formula  symmetry  system  theory  density of states N(E) averaged over approximately E_F ± 0.4 eV [states/eV per atom]
Zr3Ni  Cmcm  copper substitutional on nickel, 1-in-6 replacement  hybrid DFT (HSE06)  0.820
WSnS2Se2  -  Te substituting for Se (2-fold site) in a sheet, 8.33% Te  DFT-PBEsol  0.340
VRu2Zn  P4/mmm  -  r²SCAN+SOC  0.655
La3Ti4O12  Amm2  -  DFT-PBEsol  0.242
Ti3TaGa2C2  P3m1  N substituting for C (next to 6 Ti), 1 in 8  vdW-DF3-opt2  0.344
Mn6IrCo  P-6m2  -  DFT (r2SCAN)  1.058
IrCu2Al3  P4/mmm  neutral N interstitial, 24-atom cell  r²SCAN-L  0.280
La2Pd2Au3  C2/m  neutral palladium on the gold site (12-fold site), supercell of 28 atoms  hybrid DFT (HSE06)  0.374